First-principles data

CF3C(O)2CC(CF3)O* → CC(CF3)O* + CF3C(O)O* on Rh(100) by rev-vdW-DF2 -> C-C distance in the transition state (breaking bond) 2.06 Å, magnitude of the transition state's imaginary frequency (rigid slab) 426 cm-1, net Bader charge on the adsorbate in the transition state -1.51 e, zero-point correction to the forward barrier -0.06 eV